Computed values

Calculations on a freestanding 0.44 nm thick membrane with (110) surface orientation, made of Os2Al3 (space group I4/mmm) (number of atomic layers N = 2) with RPBE on rescaled r2SCAN geometries (remark: not checked against measurements) yield an energy ΔE above the bulk crystalline phase (T = 0 K) of 0.771 eV atom⁻¹ and an effective surface energy γ_eff at 0 K (excess energy per nominal area) of 1.94 J/m2.
With RPBE on rescaled r2SCAN geometries, we obtain for a free-standing 0.45 nm diameter [111] nanowire of OsAl (space group Pm-3m) (6 atoms per repeat, as Al3Os3) (remark: not checked against measurements) an energy ΔE above the bulk crystalline phase (T = 0 K) of 1.703 eV atom⁻¹ and an effective surface energy γ_eff at 0 K (excess energy per nominal area) of 2.20 J/m2.
With r2SCAN, we obtain for a freestanding 0.41 nm thick membrane with (100) surface orientation, made of ditantalum silicide (space group I4/mcm) (4 atomic planes thick, silicon outermost on each side) (remark: not checked against measurements) a formation energy per atom relative to the bulk compound at 0 K (chemical potential of excess atoms taken from silicon in the diamond structure) of 1.141 eV atom⁻¹ and an E_excess/A_nominal at 0 K (surplus atoms vs. diamond Si) of 2.34 J/m2.
Calculations on a freestanding 0.64 nm thick membrane with (11-20) surface orientation, made of Al3Ir (space group P6_3/mmc) (number of atomic layers N = 3) with RPBE on rescaled r2SCAN geometries (remark: not checked against measurements) yield an energy ΔE above the bulk crystalline phase (T = 0 K) of 0.364 eV atom⁻¹ and an effective surface energy γ_eff at 0 K (excess energy per nominal area) of 1.19 J/m2.